Simulation summary

FeBiO4 (space group I41md)
functional: SCAN+rVV10
remark: doubtful: a missing or small moment may come from starting with too little spin, or none
density of states within about 0.4 eV of the Fermi energy: 0.140 states/eV per atom
spin polarization near the Fermi level: -21.40 %
largest atomic spin magnetic moment: 2.972 Bohr magnetons

Sr3Al2In4 (space group C2/m)
functional: PET-OMat-S (machine-learned potential)
volume: 29.7 Å3/atom

ICl3 (space group P-1)
functional: r²SCAN+D3(BJ)
directionally averaged hole effective mass (harmonic mean): 2.045 mₑ

Mg2Pt9Pd (space group P4/mmm)
functional: rev-vdW-DF2
volume: 15.3 Å3/atom